DFT results

| formula | space group | system | theory | strain energy E_s [meV per atom] | direction-averaged in-plane stress σ_ip (positive for tension) [GPa] |
|---|---|---|---|---|---|
| GaAlP2 | #115 | +1% biaxial strain in the (001) plane | MACE-MPA-0 (machine-learned potential) | 1.492 | 1.140 |
| Al5P3As2 | #160 | +4.5% biaxial strain in the (0001) plane | PET-MAD-S 1.6 (machine-learned potential) | 42.86 | 6.676 |